{"formula": "Li2CuAlAs2(11-20) surface", "sg": "R3m", "case": "8.3 Å thick film", "xc": "DFT (PBE)", "remark": "doubtful: it includes the strain energy of another functional's geometry", "surface energy σ [J m-2]": 0.52}